Computed values

r2SCAN predicts that K2SrF4 (I-42d) has a cell volume per atom of 16.1 Å3/atom.

r2SCAN predicts that RbBS3 (No. 14) has a compression modulus of 19 GPa.

r2SCAN predicts that the (121) surface of W2CoB2 (Immm) (no spin) has a work function of 4.68 eV.

r²SCAN+rVV10 gives the (111) phosphoryl tribromide surface (No. 62) a surface energy per unit area of 0.12 J m⁻².

r²SCAN+rVV10 predicts that Ni3IrTe8 (C2/m) has a cell volume per atom of 23.2 Å3/atom.

r2SCAN predicts that PbSb2O6-type strontium metaantimonate has a calculated minimum direct band gap of 3.98 eV.

r2SCAN gives the lead nickel fluoride PbNiF6 (No. 148) an E_form of -2.16 eV atom⁻¹.

r²SCAN+U+rVV10 predicts that Ni2P2O7 (C2/m) has an E_form of -2.07 eV atom⁻¹.